HfMo2O8 [P-3m1] by r²SCAN+rVV10 => volume 15.3 Å³ per atom
monoclinic NaAg<sub>3</sub>Te<sub>2</sub> [P2<sub>1</sub>, monoclinic] by DFT (PBE) => volume 24.8 Å³ per atom
tetragonal ScMn<sub>4</sub>Be<sub>8</sub> [I4/mmm, tetragonal] by DFT (r2SCAN) => volume 10.3 Å³ per atom
tetragonal Th<sub>2</sub>ScH<sub>6</sub> [I4/mmm, tetragonal] by r²SCAN+rVV10 => volume 12.0 Å³ per atom